Calculated properties

Q: What does DFT (PBEsol) give for a substitutional In impurity at the Al site (InAl) in CoCuAl [F-43m, No. 216] (1 in every 8 substituted) (remark: doubtful)?
A: The DOS within ~0.4 eV of EF is 1.098 states/eV per atom, the DOS spin polarization near EF is -2.04 %, the total spin moment per cell is 0.209 μ_B and the largest local magnetic moment (spin contribution) is 0.598 μ_B.

Task: estimate the DFT (PBEsol) result for the (010) surface plane of NiP [Pbca, No. 61] (10.3 Å thick film).
Answer: DOS within ~0.4 eV of EF 0.457 states/eV per atom

Task: estimate the DFT (PBEsol) result for neutral H at an interstitial site (Hᵢ) in HfTiSi₂ [Pmc2₁, No. 26] (32-site supercell).
Answer: DOS within ~0.4 eV of EF 0.346 states/eV per atom

Q: What does DFT (PBE) give for Ti₃CN₂ [P-3m1, No. 164]?
A: The DOS within ~0.4 eV of EF is 0.378 states/eV per atom.

Q: What does DFT (r2SCAN) give for Ti₂ZrTaGe₄Si₄ [C222, No. 21]?
A: The DOS within ~0.4 eV of EF is 0.270 states/eV per atom and the E_mix (ref. TiTaGe₂Si₂ and TiZrGe₂Si₂, both F222) is -3.493 meV atom⁻¹.

Q: What does DFT (r2SCAN) give for a neutral Mo vacancy (VMo) in MoB₄ [Immm, No. 71] (40-site supercell)?
A: The DOS within ~0.4 eV of EF is 0.166 states/eV per atom.

Task: estimate the DFT (r2SCAN) result for a neutral Ta vacancy (VTa) in TaRe [Cmmm, No. 65] (32-site supercell).
Answer: DOS within ~0.4 eV of EF 0.528 states/eV per atom

Q: What does DFT (PBE) give for a substitutional Sb impurity at the Nb site (SbNb) in NbO [Pm-3m, No. 221] (16.7% Sb-doped)?
A: The DOS within ~0.4 eV of EF is 0.381 states/eV per atom.

Q: What does DFT (r2SCAN) give for BaCu [P6₃/mmc, No. 194] (remark: doubtful: the average over energy may be far from the value at the Fermi level itself, and can even change the other way)?
A: The DOS within ~0.4 eV of EF is 0.769 states/eV per atom.

Q: What does DFT (r2SCAN) give for VOCl [Pmmn, No. 59]?
A: The DOS within ~0.4 eV of EF is 0.269 states/eV per atom, the DOS spin polarization near EF is 100 % and the largest local magnetic moment (spin contribution) is 1.858 μ_B.
When it is measured, the ordered moment is 1.48 μB (orthorhombic, for V, 4 K).

Q: What does DFT (PBEsol) give for N substituting for C (site 2 of 3) in Ta2Si3C5 [I-4m2] (20% N)?
A: The DOS within ~0.4 eV of EF is 0.482 states/eV per atom.

Task: estimate the r2SCAN+rVV10 result for TaZrTe₄ [P2/m, No. 10].
Answer: DOS within ~0.4 eV of EF 0.461 states/eV per atom

Task: estimate the DFT (PBEsol) result for ZrTiN₂ [R-3m, No. 166].
Answer: DOS within ~0.4 eV of EF 0.393 states/eV per atom

Q: What does MS2 give for Ti2TaWN4 [P3m1]?
A: The DOS within ~0.4 eV of EF is 0.395 states/eV per atom.

Task: estimate the DFT (r2SCAN) result for Pt2Al3Ga [Pn-3m] (remark: doubtful).
Answer: DOS within ~0.4 eV of EF 0.319 states/eV per atom

Task: estimate the DFT-LDA result for neutral interstitial Al (Alᵢ) in AgAl [P-6m2, No. 187] (+0.8% biaxial strain in the (0001) plane, 36-atom supercell).
Answer: DOS within ~0.4 eV of EF 0.284 states/eV per atom

Q: What does DFT (PBE) give for Pt₂Ni₂SiGe₃ [I4mm, No. 107] (remark: doubtful: the average over energy may be far from the value at the Fermi level itself, and can even change the other way)?
A: The DOS within ~0.4 eV of EF is 0.266 states/eV per atom.

Task: estimate the DFT (r2SCAN) result for a neutral N interstitial in VMoN2 [P-3m1] (36-atom cell).
Answer: DOS within ~0.4 eV of EF 0.415 states/eV per atom

Q: What does GFN1-xTB (tight binding) give for CSi₃ [P2/m, No. 10]?
A: The DOS within ~0.4 eV of EF is 0.137 states/eV per atom.

Task: estimate the r2SCAN+D3(BJ) result for Hf₂ZrNb₂S₁₀ [Cm, No. 8].
Answer: DOS within ~0.4 eV of EF 0.299 states/eV per atom

Q: What does DFT-LDA give for a substitutional Cl impurity at the S site (ClS) (3-fold site) in Ge₃C₂S₂ [P3, No. 143] (1 in every 8 substituted)?
A: The DOS within ~0.4 eV of EF is 0.248 states/eV per atom.

Q: What does DFT (PBE) give for neutral Pd on the Au site (PdAu) in PdAu [R-3m, No. 166] (32-site supercell) (remark: doubtful)?
A: The DOS within ~0.4 eV of EF is 0.684 states/eV per atom.

Task: estimate the DFT (r2SCAN) result for W₄Mo₂Ir₃Ag₃ [Pm, No. 6].
Answer: DOS within ~0.4 eV of EF 0.616 states/eV per atom

Task: estimate the AM05 result for a neutral Cu vacancy (VCu) in cubic Laves phase MgCu₂ (24-site supercell).
Answer: DOS within ~0.4 eV of EF 0.356 states/eV per atom